Calculated properties

a (001)-oriented monoclinic F₈SiSr₂ surface in C2/m (4.4 Å thin film) was studied in r2SCAN+SOC (remark: doubtful: it includes the strain energy of another functional's geometry), where its surface energy equals 0.4 J m-2.